First-principles data

At the LDA level, Ag2O3 [Pn-3m] shows a DOS within ~0.2 eV of E_F of 0.711 states/eV per atom.
According to LDA, Li2AgSn [F-43m] (at 20 GPa) has a DOS within ~0.2 eV of E_F of 0.212 states/eV per atom and a mean Fermi speed of 11.46 10⁵ m/s.
At the LDA (VWN) level, WSTe [P3m1] (on the lattice of HfSTe) (remark: doubtful) shows a DOS within ~0.2 eV of E_F of 0.531 states/eV per atom.
At the PBEsol level, Si4GeSn3 [Cm] (-4.5% biaxial strain in the (001) plane) shows a DOS within ~0.2 eV of E_F of 0.214 states/eV per atom, an energy relative to the unstrained structure of 34.36 meV atom⁻¹ and a mean biaxial stress (tension positive) of -4.929 GPa.
According to PBEsol, WTiC2 [R-3m] has a DOS within ~0.2 eV of E_F of 0.323 states/eV per atom and a mean Fermi speed of 5.820 10⁵ m/s.
According to PBEsol, Ti2Ta2Si3Ge [Pmm2] (+3.6% biaxial strain in the (001) plane, other dimensions held) has a DOS within ~0.2 eV of E_F of 0.576 states/eV per atom, an energy relative to the unstrained structure of 47.95 meV atom⁻¹ and a mean biaxial stress (tension positive) of 12.72 GPa.
According to rev-vdW-DF2, SrPdCdGa2 [P4/nmm] (remark: doubtful: the k-mesh, or the interpolation on it, may be too coarse) has a DOS within ~0.2 eV of E_F of 0.496 states/eV per atom.
At the LDA level, beta-titanium tribromide (+2.4% biaxial strain in the (0001) plane) (remark: doubtful) shows a DOS within ~0.2 eV of E_F of 0.579 states/eV per atom and a spin polarization near E_F of 34.04 %.
According to PBE+D3, In3SbTe6 [R3m] has a DOS within ~0.2 eV of E_F of 0.283 states/eV per atom.
At the PBEsol level, Co5Cu3 [Fmm2] (-1% biaxial strain in the (010) plane) shows a DOS within ~0.2 eV of E_F of 0.967 states/eV per atom, a spin polarization near E_F of -66.93 %, a highest spin moment of any atom of 1.575 μ_B and a mean biaxial stress (tension positive) of -4.335 GPa.
According to PW91, cubic Laves phase LuAl2 [Fd-3m] has a DOS within ~0.2 eV of E_F of 0.589 states/eV per atom.
At the PBEsol level, AgCu [P3m1] (-2.25% biaxial strain in the (11-20) plane) shows a DOS within ~0.2 eV of E_F of 0.284 states/eV per atom, a mean Fermi speed of 11.01 10⁵ m/s and a mean biaxial stress (tension positive) of -3.657 GPa.
According to PBEsol, gamma-Cu3Sn [Fm-3m] has a DOS within ~0.2 eV of E_F of 0.211 states/eV per atom, a mean Fermi speed of 12.42 10⁵ m/s and a relative energy vs. the Pmmn polymorph of 62.80 meV atom⁻¹.
At the AM05 level, W2MoN3 [P-6m2] (+2% biaxial strain in the (0001) plane) shows a DOS within ~0.2 eV of E_F of 0.532 states/eV per atom, an energy relative to the unstrained structure of 16.35 meV atom⁻¹ and a mean biaxial stress (tension positive) of 13.16 GPa.
At the WC level, ZrCrN2 [P-3m1] (on the lattice of ZrMoN2) shows a DOS within ~0.2 eV of E_F of 0.474 states/eV per atom, a mean Fermi speed of 2.454 10⁵ m/s, a spin polarization near E_F of 44.45 % and a highest spin moment of any atom of 2.250 μ_B.
According to optB88-vdW, alpha-zirconium monosilicide (-1.5% biaxial strain in the (010) plane) has a DOS within ~0.2 eV of E_F of 0.254 states/eV per atom.
According to LDA, ZrCo3B2 [P6/mmm] has a DOS within ~0.2 eV of E_F of 0.519 states/eV per atom.
According to PBEsol, vanadium disilicide [I4/mmm] (on the lattice of MoSi2) has a DOS within ~0.2 eV of E_F of 0.430 states/eV per atom.
At the rSCAN level, dicobalt silicide [P6_3/mmc] shows a DOS within ~0.2 eV of E_F of 0.753 states/eV per atom.
At the PBE level, Sn3SiGe4 [P3m1] shows a DOS within ~0.2 eV of E_F of 0.180 states/eV per atom.
At the LDA level, Au3Si [Fm-3m] shows a DOS within ~0.2 eV of E_F of 0.183 states/eV per atom and a mean Fermi speed of 11.67 10⁵ m/s.
At the AM05 level, CoAl3 [Pm-3m] shows a DOS within ~0.2 eV of E_F of 0.370 states/eV per atom.
According to PBEsol, Pt6TiSi2 [P-6] (at 9 GPa) has a DOS within ~0.2 eV of E_F of 0.220 states/eV per atom.
According to LDA, CoRuGeSi [P4mm] has a DOS within ~0.2 eV of E_F of 0.698 states/eV per atom and a mean Fermi speed of 2.439 10⁵ m/s.
According to LAK, Mn3AuZn2 [P-3m1] has a DOS within ~0.2 eV of E_F of 0.369 states/eV per atom, a spin polarization near E_F of -24.16 % and a highest spin moment of any atom of 3.947 μ_B.
At the LDA level, LaIrSi3 [I4mm] (-2% biaxial strain in the (001) plane) shows a DOS within ~0.2 eV of E_F of 0.309 states/eV per atom, an energy relative to the unstrained structure of 10.81 meV atom⁻¹ and a mean biaxial stress (tension positive) of -5.020 GPa.
At the vdW-DF level, Co3GeSi2 [Cmmm] (+1% biaxial strain in the (010) plane) shows a DOS within ~0.2 eV of E_F of 0.865 states/eV per atom, a spin polarization near E_F of -53.19 % and a highest spin moment of any atom of 0.558 μ_B.
According to vdW-DF-C09, palladium diselenide [P6_3/mmc] has a DOS within ~0.2 eV of E_F of 0.596 states/eV per atom and a relative energy vs. the Pbca polymorph of 222.1 meV atom⁻¹.
According to PBE, a sheet of Ta3S5Te (+4% biaxial strain in its plane) (remark: doubtful) has a DOS within ~0.2 eV of E_F of 0.360 states/eV per atom.
At the r2SCAN level, PdPb2 [I4/mcm] (+0.5% biaxial strain in the (001) plane) shows a DOS within ~0.2 eV of E_F of 0.481 states/eV per atom, an energy relative to the unstrained structure of 0.376 meV atom⁻¹ and a mean biaxial stress (tension positive) of 0.544 GPa.
According to rev-vdW-DF2, TaWS4 [P-6m2] has a DOS within ~0.2 eV of E_F of 0.410 states/eV per atom.
According to r2SCAN, MoPt [P4/mmm] (on the lattice of CoPt) has a DOS within ~0.2 eV of E_F of 1.032 states/eV per atom and a mean Fermi speed of 4.314 10⁵ m/s.